Compound	Symmetry	Method	Result
C7H8S	#4	HSE06+D3(BJ)	theoretical minimum vertical band gap 4.672 eV; harmonic mean of the directional hole effective masses 5.746 mₑ
InLaGe2O7	C2/m	HSE06	theoretical minimum vertical band gap 4.663 eV; median optical excitation energy 11.19 eV